formula  space group  system  expt.  theory  result
Pt8Ag14F  P2/m, #10  -  -  DFT (r2SCAN)  atomic volume 16.3 Å³ per atom
Zn8SbO9F3  Imm2, #44  -  -  hybrid DFT (HSE06)  ΔE_f -1.69 eV atom⁻¹
Hf2TiAl  I4/mmm, #139  -  -  DFT (r2SCAN)  bulk modulus 108 GPa
Mg3MoO6  R-3  (01-12) surface  -  DFT (r2SCAN)  specific surface energy 1.10 J m⁻²
Mg3Mo2Se7  P312, #149  -  -  HSE06+D3  atomic volume 22.4 Å³ per atom
monoclinic strontium metaniobate  -  -  density = 5.11 g/cm³ (monoclinic, 298 K)  DFT (r2SCAN)  mass density 5.14 g cm⁻³; energy above the convex hull of competing phases -32 meV atom⁻¹; cohesive energy 6.65 eV atom⁻¹
La7ThTa7SiO32  P1, #1  -  -  DFT (PBEsol)  mass density 7.93 g cm⁻³; energy above the convex hull of competing phases 31 meV atom⁻¹
(110) Y8MgCd3Se16 surface  P-4m2, #115  -  -  r2SCAN+rVV10  ionisation energy 5.83 eV
NiIn3  P4_2/mnm, #136  -  -  DFT (r2SCAN)  mass density 7.93 g cm⁻³; energy above the convex hull of competing phases 55 meV atom⁻¹; cohesive energy 3.06 eV atom⁻¹; density of states at the Fermi energy 0.43 per eV per atom
Ca5Ge3O11  C2/m  -  -  hybrid DFT (HSE06)  magnetic moment per atom 0.00 μB/atom
MgNiPdIn  F-43m  (331) surface, no spin  -  DFT (r2SCAN)  specific surface energy 1.27 J m⁻²
GeMo2O5  C2/c, #15  -  -  r2SCAN+U  bulk modulus 178 GPa
Sr4MnTiO8  Cmmm, #65  -  -  r2SCAN+U  magnetic moment per atom 0.00 μB/atom
PbZn2Re2TeO14  P-31c, #163  -  -  r2SCAN+rVV10  magnetic moment per atom 0.00 μB/atom
MgRh3Be  Pm-3m, #221  -  -  r2SCAN+rVV10  mass density 8.18 g cm⁻³; energy above the convex hull of competing phases 378 meV atom⁻¹; cohesive energy 4.69 eV atom⁻¹; density of states at the Fermi energy 0.68 per eV per atom
Y5Rh4Ge10  P4/mbm  (110) surface, another cut  -  DFT (r2SCAN)  specific surface energy 1.37 J m⁻²